compound  symmetry  expt.  theory  volumetric mass density [g/cm^3]
BaSrBiSbO$_6$  F$\bar{4}$3m, cubic  -  r2SCAN  6.99
La2NiCu3Sn4  P-4m2  -  r2SCAN  7.84
Ca2Cu3O5  Immm  -  r2SCAN  5.20
TmNiO3  Pnma  -  r2SCAN+U  8.90
CeAgSi2  Cmcm  -  r2SCAN  6.40
Th3P4-type Pa$_3$As$_4$  -  -  r2SCAN  10.4
MoO$_3$  Pna2$_1$, orthorhombic  MoO3 (Pnma): density 4.69 g/cm³ (298 K)  r2SCAN  4.41
La$_2$Rh$_3$Si$_5$  Ibam, orthorhombic  -  r2SCAN  6.90